CuV2O6 (Amm2, #38) / DFT-HSE06 (remark: doubtful: two programs disagree under PBEsol) / mean Cu-site bond distance (CN = 5): 2.011 Å